Relaxed structures from a DFT study of the aqueous cleavage of the Ti-O bond of Ti(OH)3-OTi(OH)3 (a cluster model of TiO2) by OH⁻; 6 further explicit waters, hydrolysis

They can include metastable forms and fragments. Learned potentials proposed many of the starting structures.

The reactants' complex (19 H, 14 O and 2 Ti atoms, charge -1, singlet), relaxed in B3LYP-D4 in a continuum of water:
35
pbc="F F F"
O -1.713 1.717 -1.64
Ti -0.308 0.692 -2.307
O -0.841 -0.277 -3.73
O 1.04 1.776 -2.873
O 0.224 -0.321 -0.923
Ti -0.17 -1.91 0.01
O 1.412 -2.583 0.762
O -1.393 -1.475 1.394
O -0.85 -3.052 -1.014
O -1.62 -2.827 -3.549
O 2.526 -0.741 2.471
O 2.364 3.25 -1
O -2.414 1.108 0.967
O -0.025 -0.53 3.644
O 1.646 1.387 0.841
O -0.37 2.04 2.582
H -2.412 2.081 -2.206
H -1.168 -1.222 -3.703
H 1.561 2.343 -2.245
H 1.776 -3.453 0.544
H -2.171 -2.032 1.55
H -1.371 -2.967 -2.592
H -2.583 -2.929 -3.58
H 2.356 0.059 1.925
H 2.235 -1.478 1.883
H 3.329 3.241 -1.09
H 2.166 2.621 -0.258
H -2.201 1.33 0.031
H -2.099 0.183 1.084
H 0.907 -0.639 3.344
H -0.552 -0.917 2.908
H 0.935 1.706 1.455
H 1.175 0.782 0.226
H -1.14 1.831 1.997
H -0.25 1.205 3.092

The products' complex (19 H, 14 O and 2 Ti atoms, charge -1, singlet), relaxed in B3LYP-D4 in a continuum of water:
35
pbc="F F F"
O 1.603 -2.749 1.421
Ti 0.209 -2.044 0.377
O -0.832 -3.248 -0.161
O 0.968 -1.14 -1.129
O -0.778 -0.82 1.396
Ti -0.255 2.62 -0.617
O -0.25 1.177 -1.725
O -0.092 4.141 -1.639
O 1.177 2.488 0.514
O 3.119 -0.579 2.178
O 3.033 0.551 -0.367
O -2.26 -2.73 -2.407
O -2.766 -0.022 -2.144
O 0.951 0.939 2.716
O -1.767 2.632 0.353
O -3.085 0.335 0.583
H 1.698 -3.686 1.648
H 3.216 -0.179 1.28
H 1.003 -1.6 -1.982
H 0.216 0.323 -1.496
H -0.559 4.966 -1.43
H 1.078 2.016 1.384
H 2.67 -1.438 1.998
H 2.38 -0.098 -0.717
H 2.471 1.32 -0.127
H -1.722 -2.954 -1.602
H -1.684 -2.938 -3.158
H -0.25 -0.167 1.912
H -2.561 -0.978 -2.277
H 0.89 1.25 3.631
H 1.78 0.388 2.655
H -2.333 1.81 0.484
H -1.891 0.421 -2.085
H -3.089 0.142 -0.386
H -2.286 -0.149 0.918

The reactants' complex (19 H, 14 O and 2 Ti atoms, charge -1, singlet), relaxed in B3LYP-D4 in a continuum of water:
35
pbc="F F F"
O -2.277 1.088 -1.152
Ti -0.112 0.937 -1.664
O -0.549 -0.336 -2.889
O -0.406 2.432 -2.765
O -0.037 -0.213 -0.137
Ti -0.873 -1.204 1.073
O 0.628 -1.854 2.067
O -1.387 -0.107 2.578
O -1.201 -3.013 0.417
O -1.549 -2.774 -2.236
O 2.574 0.03 2.373
O 3.68 0.038 -0.164
O -2.732 -0.914 0.453
O 1.785 0.983 -1.801
O -0.072 2.523 -0.063
O 0.513 1.863 2.443
H -2.47 1.907 -0.671
H -0.888 -1.241 -2.655
H -0.493 3.35 -2.474
H 0.54 -2.507 2.778
H -2.287 0.248 2.524
H -1.083 -3.504 -2.671
H -1.406 -2.917 -1.258
H 2.999 0.059 1.483
H 1.91 -0.702 2.301
H 2.987 0.403 -0.781
H 4.441 0.628 -0.263
H -3.11 -1.635 -0.071
H -2.538 0.333 -0.528
H 2.155 1.61 -2.44
H -0.465 -3.617 0.596
H 0.419 3.329 -0.281
H 0.194 2.274 0.873
H -0.217 1.206 2.576
H 1.324 1.295 2.428
